Computed values

With ωB97M-V/SMD//B3LYP-D4 with no outer waters and a literature proton hydration energy, we obtain for the acid dissociation [CeF3(H2O)3] ⇌ [CeF3(OH)]⁻ + H⁺ + 2 H2O in water (remark: this method missed its lab check; the method's mean absolute error on like measurements is 4.1 log units) an acid dissociation constant (pKa) at 25 °C of 12.7 and a standard reaction Gibbs energy at 25 °C of 72.4 kJ mol⁻¹.
Calculations on the loss of H⁺ from the neutral complex [MoOF4(HF)] to give [MoOF5]⁻ in water with ωB97M-V/C-PCM//B3LYP-D4 with no outer waters and a literature proton hydration energy (remark: the same calculation in ωB97M-V/SMD missed its lab check) yield an acid dissociation constant (pKa) at 25 °C of -15.3.
Calculations on the aqueous deprotonation with ligand loss [CaCl(H2O)6]⁺ → [CaCl(OH)(H2O)4] + H2O + H⁺ with PBE0-D3(BJ)/SMD//B3LYP-D4 with 12 explicit outer waters (remark: the same calculation in ωB97M-V/SMD missed its lab check; the method's mean absolute error on like measurements is 2.2 log units; a species may have a lower form) yield an acid dissociation constant (pKa) at 25 °C of 9.6.
Calculations on the dissociation step [Ni(C2H3O2)(H2O)5]⁺ = [Ni(C2H3O2)(OH)(H2O)4] + H⁺ (aqueous) (ligand, in any protonation state: acetate) with LC-ωPBE-D3(BJ)/SMD//B3LYP-D4 with no outer waters and a literature proton hydration energy (remark: the same calculation in ωB97M-V/SMD missed its lab check; the method's mean absolute error on like measurements is 4.1 log units) yield an acid dissociation constant (pKa) at 25 °C of 13.7.
With ωB97M-V/SMD//B3LYP-D4 with no outer waters and a literature proton hydration energy, we obtain for the aqueous equilibrium [Fe(C5H7O2)(H2O)4]²⁺ ⇌ [Fe(C5H7O2)(OH)(H2O)3]⁺ + H⁺ (ligand, in any protonation state: acetylacetonate) (remark: this method missed its lab check; the method's mean absolute error on like measurements is 4.1 log units) an acid dissociation constant (pKa) at 25 °C of -2.3 and a standard reaction Gibbs energy at 25 °C of -13.3 kJ mol⁻¹.
Calculations on [MoO2(C4H4O6)(OH)(H2O)]⁻ = [MoO2(C4H3O6)(OH)(H2O)]²⁻ + H⁺ (aqueous) (ligand, in any protonation state: L-tartrate) with PBE0-D3(BJ)/SMD//B3LYP-D4 with 12 explicit outer waters (remark: the same calculation in ωB97M-V/SMD missed its lab check; the method's mean absolute error on like measurements is 2.2 log units) yield an acid dissociation constant (pKa) at 25 °C of 0.4.
Calculations on the aqueous equilibrium [Ce(H2O)9]⁴⁺ ⇌ [Ce(OH)(H2O)7]³⁺ + H2O + H⁺ with ωB97M-V/SMD//B3LYP-D4 with 12 explicit outer waters (remark: this method missed its lab check; the method's mean absolute error on like measurements is 1.6 log units) yield an acid dissociation constant (pKa) at 25 °C of 0.6 and a standard reaction Gibbs energy at 25 °C of 3.4 kJ mol⁻¹.
With ωB97M-V/SMD//B3LYP-D4 with 12 explicit outer waters plus a DLPNO-CCSD(T) correction found without them, we obtain for [ZrCl(OH)(H2O)6]²⁺ = [ZrCl(OH)2(H2O)3]⁺ + 2 H2O + H⁺ (aqueous) (remark: the same calculation in ωB97M-V/SMD missed its lab check; the method's mean absolute error on like measurements is 1.9 log units) an acid dissociation constant (pKa) at 25 °C of 0.4.
Calculations on the aqueous equilibrium [Ir(OH)2(H2O)4]²⁺ ⇌ [Ir(OH)3(H2O)3]⁺ + H⁺ with PBE0-D3(BJ)/SMD//B3LYP-D4 with 12 explicit outer waters (remark: the same calculation in ωB97M-V/SMD missed its lab check; the method's mean absolute error on like measurements is 2.2 log units) yield an acid dissociation constant (pKa) at 25 °C of 0.3.
Calculations on the aqueous equilibrium [Sn(NH3)(H2O)5]²⁺ ⇌ [Sn(NH3)(OH)(H2O)3]⁺ + H2O + H⁺ with ωB97M-V/SMD//B3LYP-D4 with no outer waters and a literature proton hydration energy (remark: this method missed its lab check; the method's mean absolute error on like measurements is 4.1 log units) yield an acid dissociation constant (pKa) at 25 °C of -0.6 and a standard reaction Gibbs energy at 25 °C of -3.7 kJ mol⁻¹.
Calculations on H2O uptake by the [Si(C3H2O4)(OH)3]⁻ anion in aqueous solution yielding the [Si(C3H2O4)(OH)4]²⁻ dianion and H⁺ (ligand, in any protonation state: malonate) with ωB97M-V/SMD//B3LYP-D4 with 12 explicit outer waters (remark: this method missed its lab check; the method's mean absolute error on like measurements is 1.6 log units; a species often fell apart among outer waters) yield an acid dissociation constant (pKa) at 25 °C of 9.0 and a standard reaction Gibbs energy at 25 °C of 51.2 kJ mol⁻¹.
With PBE0-D3(BJ)/SMD//B3LYP-D4 with 12 explicit outer waters, we obtain for the ionization of aqueous HNCS to NCS⁻ and H⁺ (ligand, in any protonation state: thiocyanate) (remark: the method's mean absolute error on like measurements is 1.6 log units; a structure keeps a stray imaginary mode) an acid dissociation constant (pKa) at 25 °C of -2.8.
Calculations on the aqueous equilibrium C9H8NO⁺ ⇌ C9H7NO + H⁺ (ligand, in any protonation state: 8-hydroxyquinolinate) with ωB97M-V/SMD//B3LYP-D4 with no outer waters and a literature proton hydration energy (remark: this method missed its lab check; the method's mean absolute error on like measurements is 3.0 log units) yield an acid dissociation constant (pKa) at 25 °C of 1.4 and a standard reaction Gibbs energy at 25 °C of 8.1 kJ mol⁻¹.
With ωB97M-V/SMD//B3LYP-D4 with no outer waters and a literature proton hydration energy, we obtain for the aqueous equilibrium [VOF(OH)2] ⇌ [VO2F(OH)]⁻ + H⁺ (remark: this method missed its lab check; the method's mean absolute error on like measurements is 4.1 log units) an acid dissociation constant (pKa) at 25 °C of -1.9 and a standard reaction Gibbs energy at 25 °C of -10.7 kJ mol⁻¹.
With ωB97M-V/SMD//B3LYP-D4 with no outer waters and a literature proton hydration energy, we obtain for the aqueous equilibrium [TaF(OH)4(H2O)] ⇌ [TaF(OH)5]⁻ + H⁺ (remark: this method missed its lab check; the method's mean absolute error on like measurements is 4.1 log units) an acid dissociation constant (pKa) at 25 °C of 3.5 and a standard reaction Gibbs energy at 25 °C of 20.0 kJ mol⁻¹.
Calculations on [CrF(H2O)5]²⁺(aq) ⇌ [CrF(OH)(H2O)4]⁺(aq) + H⁺(aq) with ωB97M-V/C-PCM//B3LYP-D4 with no outer waters and a literature proton hydration energy (remark: the same calculation in ωB97M-V/SMD missed its lab check) yield an acid dissociation constant (pKa) at 25 °C of -4.4.